Simulation summary

1. trigonal intermetallic BaSr2Bi2 (P-3m1), fixed BaSr2Sb2 cell: HSE mean distance d_avg of the 7 nearest atoms from the Bi site 3.491 Å